Simulation summary

Formula, Symmetry, System, measured, Functional, Remark, Formation energy from the elements [eV per atom]
SnGe2, No. 12, -, -, PET-OMAD-S (machine-learned potential), -, 0.03
Y2Sc2AlInN6, No. 5, -, -, optB88-vdW, doubtful: it includes the strain energy of another functional's geometry, -1.49
Sn3Ge2C3, No. 35, -, -, PET-MAD-S 1.6 (machine-learned potential), -, 0.75
rock-salt InP, No. 225, -, "InP (F-43m): formation enthalpy -22.3 kcal/mol, or -0.484 eV/atom (298 K)", DFT-LDA, doubtful: it includes the strain energy of another functional's geometry, -0.03
WVO4, No. 65, -, -, DFT (PBE), -, -2.15
CdMg4ZnO6, P1, -, -, DFT (PBEsol), -, -2.22
TiSiC2, No. 156, -, -, DFT (PBE), -, -0.18
alpha-SnSe, No. 62, "isolated sheet, 1 monolayer", -, rVV10, -, -0.31
Pb3MgNb2O9, P-3m1, -, -, MACE-MPA-0 (machine-learned potential), -, -2.18
Ga2SeS, P3m1, -, -, PBE+D3, -, -0.66
B6O, R-3m, -, -, DFT (PBEsol), -, -0.73
BiSbTe3, P2/m, "sheet, 1 layer", -, PBE+D3, doubtful: it includes the strain energy of another functional's geometry, -0.11
W2MoS5Se, No. 8, "isolated sheet, 1 monolayer", -, PBE+D3(BJ), -, -0.81
Hf3Sb, P63/mmc, -, -, PBE+rVV10L, doubtful: it includes the strain energy of another functional's geometry, -0.24
BiSbS2I2, No. 31, -, -, SevenNet-0 (machine-learned potential), doubtful: it includes the strain energy of another functional's geometry, -0.42
Fe3Pt3Sb2As, P-6, -, -, DFT (r2SCAN), doubtful: it includes the strain energy of another functional's geometry, 0.08
Hg3Zn3Te2SSe3, P31m, -, -, DFT (PBE), -, -0.36
BiSb3STeSe4, No. 8, -, -, PBE+D3(BJ), -, -0.25
Ga5AlSb3P3, Cm, -, -, DFT (r2SCAN), doubtful: it includes the strain energy of another functional's geometry, -0.34
Ta2O5, Cm, -, Ta2O5 (phase not stated): formation enthalpy -489 kcal/mol (298 K), WC, doubtful: it includes the strain energy of another functional's geometry, -2.84
Zn5S3Se2, No. 5, -, -, PET-OMat-S (machine-learned potential), -, -0.77
beta-ZrNCl, -, "isolated sheet, 1 monolayer", -, DFT-LDA, -, -2.23
HfSnO4, No. 88, -, -, MACE-MPA-0+D3(BJ) (machine-learned potential), -, -2.78
Nb2MoReS8, No. 25, -, -, rev-vdW-DF2, -, -0.98
AuPS4, No. 82, -, -, DFT (r2SCAN), doubtful: it includes the strain energy of another functional's geometry, -0.09
MoRu, No. 187, -, -, DFT (PBEsol), doubtful: it includes the strain energy of another functional's geometry, 0.08
Si2C, No. 227, -, -, DFT (PBE), doubtful: it includes the strain energy of another functional's geometry, 0.70
KYF2I2, R3m, "sheet, 1 layer", -, PET-MAD-S 1.6+D3(BJ) (machine-learned potential), -, -2.64
CaN2, No. 139, -, -, PET-OMat-S (machine-learned potential), -, -0.60
NaBiS2, No. 43, -, -, DFT (PBEsol), -, -0.77
Si4GeC3, No. 215, -, -, optB88-vdW, -, 0.19
CdHg3Br8, Pmm2, -, -, MACE-MPA-0+D3(BJ) (machine-learned potential), -, -0.80